Simulation summary

Task: estimate the r2SCAN+rVV10 result for a metal-ferroelectric-metal stack of (001)-oriented P4mm KNbO3 and Ag(001) electrodes at zero bias (17 cation planes thick, ending in NbO2, fcc Ag strained to fit the film, abrupt single-domain model, polarity named as it started, planes counted from the interface that the polarization points away from) (remark: not checked against measurements; the film lost most of its polarization as it relaxed).
Answer: average atoms-in-molecules (AIM) charge per cation in cation layer 13 2.80 e, average atoms-in-molecules (AIM) charge per cation in cation layer 14 0.83 e, average atoms-in-molecules (AIM) charge per cation in cation layer 15 2.79 e, average atoms-in-molecules (AIM) charge per cation in cation layer 16 0.83 e and average atoms-in-molecules (AIM) charge per cation in cation layer 17 2.68 e

Task: estimate the r2SCAN+rVV10 result for a shorted capacitor of tetragonal (P4mm) PbTiO3 (001) between Pt(001) electrodes (17 cation planes thick, ending in PbO, fcc Pt strained to fit the film, abrupt single-domain model, with Ca in place of all the outermost cations at its top interface, polarized toward the top interface, planes counted from the interface that the polarization points away from) (remark: not checked against measurements).
Answer: average atoms-in-molecules (AIM) charge per cation in cation layer 13 1.44 e, average atoms-in-molecules (AIM) charge per cation in cation layer 14 2.31 e, average atoms-in-molecules (AIM) charge per cation in cation layer 15 1.43 e, average atoms-in-molecules (AIM) charge per cation in cation layer 16 2.26 e and average atoms-in-molecules (AIM) charge per cation in cation layer 17 1.57 e

Task: estimate the r2SCAN+rVV10 result for a shorted capacitor of tetragonal (P4mm) BaTiO3 (001) between Rh(001) electrodes (16 cation planes thick, ending in TiO2 below and BaO above, fcc Rh strained to fit the film, abrupt single-domain model, polarized toward the top interface, planes counted from the interface that the polarization points away from) (remark: not checked against measurements).
Answer: average atoms-in-molecules (AIM) charge per cation in cation layer 13 2.28 e, average atoms-in-molecules (AIM) charge per cation in cation layer 14 1.57 e, average atoms-in-molecules (AIM) charge per cation in cation layer 15 2.27 e and average atoms-in-molecules (AIM) charge per cation in cation layer 16 1.52 e

Q: What does r2SCAN+rVV10 give for a shorted capacitor of tetragonal (P4mm) PbZr0.5Ti0.5O3 (001) between Cu(001) electrodes (17 cation planes thick, ending in (Zr,Ti)O2, ordered alloy, fcc Cu strained to fit the film, abrupt single-domain model, planes counted from the interface that the polarization points away from) (remark: not checked against measurements)?
A: The average atoms-in-molecules (AIM) charge per cation in cation layer 13 is 2.47 e, the average atoms-in-molecules (AIM) charge per cation in cation layer 14 is 1.40 e, the average atoms-in-molecules (AIM) charge per cation in cation layer 15 is 2.47 e, the average atoms-in-molecules (AIM) charge per cation in cation layer 16 is 1.39 e and the average atoms-in-molecules (AIM) charge per cation in cation layer 17 is 2.28 e.

Task: estimate the r2SCAN+rVV10 result for a metal-ferroelectric-metal stack of (001)-oriented P4mm BaTiO3 and Pt(001) electrodes at zero bias (17 cation planes thick, ending in TiO2, fcc Pt strained to fit the film, abrupt single-domain model, planes counted from the interface that the polarization points away from) (remark: not checked against measurements).
Answer: average atoms-in-molecules (AIM) charge per cation in cation layer 13 2.29 e, average atoms-in-molecules (AIM) charge per cation in cation layer 14 1.56 e, average atoms-in-molecules (AIM) charge per cation in cation layer 15 2.29 e, average atoms-in-molecules (AIM) charge per cation in cation layer 16 1.56 e and average atoms-in-molecules (AIM) charge per cation in cation layer 17 2.12 e

Task: estimate the r2SCAN+rVV10 result for an MFM capacitor of tetragonal (P4mm) PbTiO3 (001) with its Rh-terminated RhAl(001) top and bottom electrodes shorted (16 cation planes thick, ending in TiO2 below and PbO above, CsCl-type RhAl strained to fit the film, abrupt single-domain model, polarized toward the top interface, planes counted from the interface that the polarization points away from) (remark: not checked against measurements; the electrode is strained by up to 7.8%).
Answer: average atoms-in-molecules (AIM) charge per cation in cation layer 13 2.29 e, average atoms-in-molecules (AIM) charge per cation in cation layer 14 1.43 e, average atoms-in-molecules (AIM) charge per cation in cation layer 15 2.29 e and average atoms-in-molecules (AIM) charge per cation in cation layer 16 1.06 e

Task: estimate the r2SCAN+rVV10 result for a metal-ferroelectric-metal stack of (001)-oriented P4mm KNbO3 and Al(001) electrodes at zero bias (17 cation planes thick, ending in KO, fcc Al strained to fit the film, abrupt single-domain model, planes counted from the interface that the polarization points away from) (remark: not checked against measurements; an electrode reconstructed).
Answer: average atoms-in-molecules (AIM) charge per cation in cation layer 13 0.83 e, average atoms-in-molecules (AIM) charge per cation in cation layer 14 2.84 e, average atoms-in-molecules (AIM) charge per cation in cation layer 15 0.83 e, average atoms-in-molecules (AIM) charge per cation in cation layer 16 2.83 e and average atoms-in-molecules (AIM) charge per cation in cation layer 17 0.78 e

Task: estimate the r2SCAN+rVV10 result for a short-circuited SrRuO3/PbTiO3/SrRuO3 (001) capacitor with a tetragonal P4mm film and RuO2-terminated electrodes (17 cation-containing layers counted from one interface to the other in the polarization direction, PbO facing the electrodes, film at -1% equibiaxial strain, cubic SrRuO3 perovskite strained into registry with it, atomically abrupt, monodomain) (remark: not checked against measurements).
Answer: average atoms-in-molecules (AIM) charge per cation in cation layer 13 1.43 e, average atoms-in-molecules (AIM) charge per cation in cation layer 14 2.30 e, average atoms-in-molecules (AIM) charge per cation in cation layer 15 1.43 e, average atoms-in-molecules (AIM) charge per cation in cation layer 16 2.29 e and average atoms-in-molecules (AIM) charge per cation in cation layer 17 1.42 e